DFT results

Formula & Case & Theory & Remark & Result \\
\hline
amorphous SiO2 with 4.1 OH/nm² & band of the N-C stretch of CH3 bonded to N (mixed with the N-C stretch of CH2 bonded to C and N; the higher in wavenumber of 2 such; one mode per cell) at the reacting site before the step (O)2Hf(NEtMe)2* + H2O → (O)2Hf(NEtMe)(OH)* + HNEtMe (earlier: Hf(NEtMe)4 binds at O-H and loses NEtMe as HNEtMe, then the grafted group loses NEtMe as HNEtMe to another O-H), 1.5 nm² cell & PBEsol & not checked against measurements; one small patch, and a learned potential made the glass; rough, from few k-points & absolute IR intensity A per cell (E ∥ surface, both directions summed) 28 km/mol \\
clean (2 × 1) Ge(001) surface & band of the wag of PH2 bonded to Ge (one mode per cell) at the reacting site after the step PH3(g) → PH2* + H* (at the two atoms of one dimer (bare Ge and bare Ge)), 2.6 nm² cell & rev-vdW-DF2 & not checked against measurements; the product may have lower forms & IR band intensity per simulation cell (electric field along the surface normal) 1.2 km/mol \\
Si(100)-(2×1) with the dangling bond of each dimer atom saturated by H & band of the C-C stretch of CH3 bonded to C (mixed with the skeletal bend at C bonded to three C and Hf; 2 modes per cell) at the reacting site after the step Si-H* + Hf(MeCp)2Me(OMe) → Si-Hf(MeCp)2(OMe)* + CH4, 1.2 nm² cell & PBEsol & not checked against measurements; the product may have lower forms & IR band intensity per simulation cell (electric field along the surface normal) 0.1 km/mol \\
hydroxylated m-HfO2(-111) (2.3 terminal OH and 2.3 μ-OH per nm²) & band of the bend of OH bonded to two Hf (the 2nd highest in wavenumber of 4 such; 2 modes per cell) at the reacting site after the step (O)2HfCl2* + H2O → (O)2HfCl(OH)* + HCl (earlier: HfCl4 binds at O-H and loses Cl as HCl, then the grafted group loses Cl as HCl to another O-H), 1.3 nm² cell & r2SCAN+rVV10 & not checked against measurements; the product may have lower forms & IR band intensity per simulation cell (electric field along the surface normal) 65 km/mol \\
AlN(10-10), with one NH2 on each top Al and one H on each top N & band of the less bonded N-H stretch of hydrogen-bonded NH2 bonded to Al (one mode per cell) at the reacting site after the step N-H* + HfCl4 → N-HfCl3* + HCl, 0.9 nm² cell & rev-vdW-DF2 & not checked against measurements; the product may have lower forms & IR band intensity per simulation cell (electric field along the surface normal) 0.1 km/mol \\
β-Si3N4(0001) with 6.0 NH2 and 6.0 NH per nm² & band of the Si-N stretch of NH2 bonded to Si (mixed with the motion of the slab's own bonds; the higher in wavenumber of 2 such; 3 modes per cell) at the reacting site after the step Ru(dmbd)(CO)3 → Ru(dmbd)(CO)2* + CO (dmbd = 2,3-dimethylbutadiene), 1.5 nm² cell & r2SCAN+rVV10 & not checked against measurements; the product may have lower forms & IR band intensity per simulation cell (electric field along the surface normal) 62 km/mol \\
adsorbate-free Al(111) & band of the twist of CH2 bonded to C and Ru (mixed with the rock of CH2 bonded to C and Ru; the higher in wavenumber of 2 such; one mode per cell) at the reacting site after the step Ru(dmbd)(CO)3 → Ru(dmbd)(CO)2* + CO* (dmbd = 2,3-dimethylbutadiene), 1.1 nm² cell & r2SCAN+rVV10 & not checked against measurements; the product may have lower forms & IR band intensity per simulation cell (electric field along the surface normal) 0.0 km/mol \\
adsorbate-free Ir(111) & band of the skeletal bend at Si bonded to three F and Ir (mixed with the Ir-Si stretch of Si bonded to three F and Ir; the higher in wavenumber of 2 such; one mode per cell) at the reacting site before the step F* + SiF3* → SiF4 (earlier: SiF4 dissociates at its bond to F), 1.0 nm² cell & rev-vdW-DF2 & not checked against measurements & IR band intensity per simulation cell (electric field along the surface normal) 52 km/mol \\
adsorbate-free Mo(110) & band of the rock of CH3 bonded to Pt (the lower in wavenumber of 2 such; one mode per cell) at the reacting site after the step Pt(MeCp)Me3 → Pt(MeCp)Me2* + Me*, 1.1 nm² cell & PBEsol & not checked against measurements; other bonds also changed, which the equation doesn't show; the product may have lower forms & IR band intensity per simulation cell (electric field along the surface normal) 0.3 km/mol \\
amorphous InGaZnO4 with 6.9 OH/nm² & band of the antisymmetric C-H stretch of CH2 bonded to C and O (3 modes per cell) at the reacting site after the step O-H* + Si(OEt)4 → O-Si(OEt)3* + EtOH, 1.2 nm² cell & rev-vdW-DF2 & not checked against measurements; one small patch, and a learned potential made the glass; the product may have lower forms & IR band intensity per simulation cell (electric field along the surface normal) 11 km/mol \\
surface-hydroxylated α-Al2O3(0001) with bridge-bonded OH at an areal density of 15.3 nm⁻² & band of the symmetric C-H stretch of CH2 bonded to C and Si (one mode per cell) at the reacting site after the step O-H* + Si(nPr)Cl3 → O-Si(nPr)Cl2* + HCl, 1.4 nm² cell & rev-vdW-DF2 & not checked against measurements; the product may have lower forms & IR band intensity per simulation cell (electric field along the surface normal) 3.2 km/mol \\
Ru(0001), with a quarter layer of O in hcp hollows (2×2) & band of the symmetric Ru-O stretch of O bonded to Hf and two Ru (one mode per cell) at the reacting site after the step HfCl4 → HfCl3* + Cl*, 1.0 nm² cell & PBEsol & not checked against measurements; the product may have lower forms & IR band intensity per simulation cell (electric field along the surface normal) 11 km/mol \\